Computed values

Ca3Y (space group P4/nmm), (100) surface, 9.4 Å film by GGA-PBEsol => average DOS within approximately ±0.2 eV of the Fermi level 1.546 states/eV per atom
AlScTiZr (space group No. 129) by r2SCAN+SOC => average DOS within approximately ±0.4 eV of the Fermi level 0.965 states/eV per atom